Computed values

ordered Mg0.5Zn0.5Se (P-4m2), Ru_i, alloy with an ordered atomic arrangement / r2SCAN+rVV10 (remark: the spin is unsure; a lower state may be missing) / unpaired electron number in the q = +2 state: 0.0 / unpaired electron number in the q = +1 state: 1 / unpaired electron number in the q = 0 state: 2 / unpaired electron number in the q = -1 state: 1 / local magnetic moment on the Ru atom in charge state +1, within its PAW sphere: 0.86 μB / local magnetic moment on the Ru atom in charge state 0, within its PAW sphere: 1.72 μB
ceria (CeO2) (Fm-3m), Ca on Ce's site / r2SCAN meta-GGA / unpaired electron number in the q = +1 state: 1 / unpaired electron number in the q = -2 state: 0.0 / local magnetic moment on the Ca atom in charge state +1, within its PAW sphere: 0.00 μB
ordered Ga0.875Al0.125As (F-43m), Pd_Al, alloy with an ordered atomic arrangement / r2SCAN meta-GGA (remark: the spin is unsure; a lower state may be missing) / unpaired electron number in the q = -2 state: 1 / local magnetic moment on the Pd atom in charge state -2, within its PAW sphere: 0.35 μB
h-BN (P63/mmc), interstitial P / r2SCAN+rVV10 (remark: the spin is unsure; a lower state may be missing) / unpaired electron number in the q = -3 state: 0.0